[Stillinger-Weber (force field)] tetragonal Se1 Te1 Zn2 (space group #115): bulk modulus = 75 GPa
[mBJ] Pb2SnS3 (space group P-3m1), neutral Sn-on-S antisite (next to 6 Pb), 24-atom cell: calculated gap between filled and empty levels = 0.000 eV
[PBEsol] InGaN2, (11-20) film, about 8 Å thick (on the ordered crystal's own axes), with Al for the outermost In: mean distance to the nearest neighbour = 1.914 Å, height between the outermost atoms = 6.752 Å, distance from a replaced site to the nearest atom of the rest of the film = 1.801 Å
[PBE] tetragonal sodium mercury oxide (Na2HgO2) (space group #139), (100)-oriented surface, film 6.9 angstroms in thickness: mean distance to the nearest neighbour = 2.073 Å, distance between the film's outermost nuclei = 5.122 Å, shortest distance between two atoms = 1.975 Å
[MACE-MPA-0 (machine-learned potential)] ScInGa3AlN6 (space group Cm): bulk modulus = 140 GPa
[PBEsol] cubic CdS (space group #216), Se dopant on a S site (Se_{S}), substituted fraction x = 1/16: lattice constant a = 5.853 Å, mean distance from the doped site to its 4 nearest neighbours = 2.621 Å, change in volume per atom = 0.806 %
[HSEsol] ilmenite-type ZnTiO3 (space group R-3), (0001) surface, 9.2 Å film: calculated band gap = 4.87 eV; vs measured: bulk ZnTiO3 (R-3): band gap 3.06 eV
[PBEsol] cubic sodium platinum hydride (Na2PtH6) (space group #225), (110)-oriented surface, film 10.2 angstroms in thickness: ionization energy = 6.13 eV
[WC] rhombohedral magnesium cadmium zinc sulfide (MgCdZn3S5) (space group #160), (11-20)-oriented surface, film 5.8 angstroms in thickness: electron affinity = 3.18 eV
[r2SCAN] orthorhombic titanium vanadium oxide (Ti3VO8) (space group #65), neutral missing O atom (Va_{O}) (site 2 of 3), 24-site supercell (remark: doubtful: the average over energy may be far from the value at the Fermi level itself, and can even change the other way): spin polarisation near the Fermi level = 75.79 %
[r2SCAN] trigonal Ba1 O6 Sb2 (space group #162): energy of formation = -2.07 eV/atom
[PET-OMat-S+D3(BJ) (machine-learned potential)] trigonal I1 P1 Zr1 (space group #156): bulk modulus = 28 GPa